DFT results

formula	symmetry	system	method	remark	result
pseudobrookite-type Ga2TiO5	-	-	SevenNet-l3i5 (machine-learned potential)	-	heat of formation -2.26 eV/atom
KScHf2O6	P4/mmm	at 6 GPa	r²SCAN	-	a 3.975 angstrom; c-axis length 8.047 angstrom; calculated density 7.014 g/cc; average distance from each atom to its closest neighbor 2.146 angstrom; mean distance between the hafnium site and the 6 closest atoms 2.016 angstrom
K2MnGeF6	R-3, no. 148	ε_biax = +2% in the (0001) plane	HSE06	-	mean atomic volume 16.2 Å3/atom
Pb3Te2Br2	C2/m, no. 12	ε_biax = -0.75% in the (001) plane	PBEsol	-	mean atomic volume 35.9 Å3/atom
Nb3MnO6	P6_322, no. 182	-	MACE-MPA-0 (machine-learned potential)	-	bulk elastic modulus 126 GPa
HfCrAu6	P4/mmm	-	PBEsol	not the ground state	net magnetic moment μ 0.59 μB per atom
Mg3TeSe2	Immm	-	PBEsol	-	mean atomic volume 22.1 Å3/atom
Tl2AsBi	I-42d	on the lattice of In2AsBi	PBEsol	-	DOS near E_F (about ±0.2 eV) 0.131 states/eV per atom
Ni2Cu3Ag3Al2	Pm	-	r2SCAN+rVV10	doubtful: it includes the strain energy of another functional's geometry	heat of formation 0.10 eV/atom
TiNb2WSe8	Pmm2	-	rVV10	-	computed E_gap 0.00 eV
Rb2Cu2HfTe4	C2/m, no. 12	-	r²SCAN	-	DOS near E_F (about ±0.2 eV) 0.097 states/eV per atom
C4H14F2CoN2O6	P21/c	-	PET-OMat-S (machine-learned potential)	-	bulk elastic modulus 14 GPa